Simulation summary

bare β-Ga2O3(010), surface Ga atom (bonded to 4 O; 0.7 Å below the adsorbate-free surface's top heavy atom) beside reacted H2S (split into SH (on Ga) and H (on O)), coverage 0.73 per nm²
functional: PBEsol ΔSCF on r²SCAN+rVV10 geometries
remark: its lab check passed, but had no case like this; the surface is metastable, as it has a lower form; other products may be lower
core-level Ga 2p3/2 binding-energy shift (relative to the substrate's own line): 0.94 eV